Computed values

* CsRb₂NbSe₃Te in No. 8: vdW-DF3-opt2 ΔEf -1.1 eV per atom
* Hf₂Sn₂Te₃S₅ in No. 1: HSE06+D3(BJ) (remark: doubtful: it includes the strain energy of another functional's geometry) ΔEf -0.9 eV per atom